First-principles data

GaN(0001), with OH on three in four of the top Ga atoms and H2O on the rest by r2SCAN ΔSCF on r2SCAN+rVV10 geometries (remark: its lab check passed, but had no case like this; the slab has an unscreened polarization field; the surface is metastable, as it has a lower form; its calibration, in a metal, may not carry over) => E_B(Ga 2p3/2) (interior site ~6 Å deep, E_vac = 0, calibrated to one experimental line) 1122.23 eV
bare amorphous InGaZnO4, surface Ga atom (bonded to 3 O; 2.5 Å below the adsorbate-free surface's top heavy atom) beside reacted Si2H6 (split into H3OSi (with O from the slab, with no bond to the surface) and SiH3 (on O)), coverage 0.86 per nm² by r2SCAN ΔSCF on r2SCAN+rVV10 geometries (remark: its lab check passed, but had no case like this; one small patch, and a learned potential made the glass; its calibration, in a metal, may not carry over; other products may be lower) => Ga 2p3/2 BE (vs. E_vac of the adsorbate-free surface, one-point calibration to experiment) 1122.88 eV
fluorinated β-Ga2O3(010), with 2.9 terminal F and 8.7 bridging F per nm², surface Ga atom (bonded to 5 O and F; 2.9 Å below the surface's top heavy atom; one of 4 alike) by r2SCAN ΔSCF on r2SCAN+rVV10 geometries (remark: its lab check passed, but had no case like this; the surface is metastable, as it has a lower form; its calibration, in a metal, may not carry over) => E_B(Ga 2p3/2) (E_vac = 0, calibrated to one experimental line) 1124.67 eV
gaseous gallium trifluoride (GaF3), Ga atom (bonded to 3 F), molecule in vacuo by r2SCAN ΔSCF on r2SCAN+rVV10 geometries (remark: its lab check passed, but lacked some of these elements; its calibration, in a metal, may not carry over) => E_B(Ga 2p3/2) (E_vac = 0, calibrated to one experimental line) 1127.11 eV
pristine NiSi(010) in the Pnma setting with b as the smallest lattice parameter, Ga atom (in C2H5Ga; bonded to C, and to 2 Ni of the surface) of reacted GaEt3 (split into C2H5Ga (on Ni) and 2 × C2H5 (on Si)), surface coverage 0.89 nm⁻² by PBEsol ΔSCF on r2SCAN+rVV10 geometries (remark: its lab check passed, but had no case like this; the thin slab distorts; the surface is metastable, as it has a lower form; its calibration, in a metal, may not carry over; other products may be lower) => binding energy of the Ga 2p3/2 photoemission line (zero at the Fermi level, calibrated using one measured line) 1116.61 eV
bare (0001)-oriented ruthenium surface, Ga atom (bonded to 3 C, and to 3 Ru of the surface) of intact adsorbed GaMe3, surface coverage 0.99 nm⁻² by RPBE ΔSCF on r2SCAN+rVV10 geometries (remark: its lab check passed, but had no case like this; its calibration, in a metal, may not carry over; at best metastable, as a reacted form is lower) => binding energy of the Ga 2p3/2 photoemission line (zero at the Fermi level, calibrated using one measured line) 1116.15 eV
(0001)-oriented α-Al₂O₃ with its surface hydroxylated to 15.3 bridging OH per nm², Ga atom (bonded to C, and to O of the surface) of intact adsorbed GaMe, surface coverage 0.73 nm⁻² by PBEsol ΔSCF on r2SCAN+rVV10 geometries (remark: its lab check passed, but had no case like this; its calibration, in a metal, may not carry over) => Ga 2p3/2 BE (vs. E_vac of the adsorbate-free surface, one-point calibration to experiment) 1121.49 eV
bare GaSb(110) by r2SCAN ΔSCF on r2SCAN+rVV10 geometries (remark: the substrate's Ga line converged slowly; its calibration, in a metal, may not carry over) => E_B(Ga 2p3/2) (interior site ~5 Å deep, E_vac = 0, calibrated to one experimental line) 1121.49 eV
gaseous trimethylgallium (GaMe3), Ga atom (bonded to 3 C), isolated molecule by RPBE ΔSCF on r2SCAN+rVV10 geometries (remark: its lab check passed, but lacked some of these elements; its calibration, in a metal, may not carry over) => E_B(Ga 2p3/2) (E_vac = 0, calibrated to one experimental line) 1123.01 eV
pristine p(2×2)-reconstructed Si(100) with buckled dimers, Ga atom (bonded to 3 Cl, and to Si of the surface) of intact adsorbed GaCl3, surface coverage 0.85 nm⁻² by r2SCAN ΔSCF on r2SCAN+rVV10 geometries (remark: its lab check passed, but had no case like this; partly dissociated, with a bond stretched by over 18%; its calibration, in a metal, may not carry over; at best metastable, as a reacted form is lower; less sure, as electrons probably drifted into a level that the hole pulls down) => Ga 2p3/2 BE (vs. E_vac of the adsorbate-free surface, one-point calibration to experiment) 1123.39 eV
GaAs(100)-(2×2), ending in As-S pairs, surface Ga atom (bonded to 3 As and S; 1.5 Å below the surface's top heavy atom; one of 8 alike) by PBEsol ΔSCF on r2SCAN+rVV10 geometries (remark: its lab check passed, but had no case like this; its calibration, in a metal, may not carry over) => E_B(Ga 2p3/2) (E_vac = 0, calibrated to one experimental line) 1122.02 eV
α-cristobalite SiO₂ (101) with silanol number α_OH = 4.9 nm⁻² (single silanols), Ga atom (in Cl3GaHHfO2; bonded to 2 O, and to 2 O of the surface) of the adsorbed product of the step Ga-O-H* + HfCl4 → Ga-O-HfCl3* + HCl (earlier: GaMe3 binds at O-H and loses Me as CH4, then H2O replaces the grafted group's Me with OH, releasing CH4 (twice)), surface coverage 0.61 nm⁻² by r2SCAN ΔSCF on r2SCAN+rVV10 geometries (remark: its lab check passed, but had no case like this; its calibration, in a metal, may not carry over; the product may have lower forms) => Ga 2p3/2 BE (vs. E_vac of the adsorbate-free surface, one-point calibration to experiment) 1123.99 eV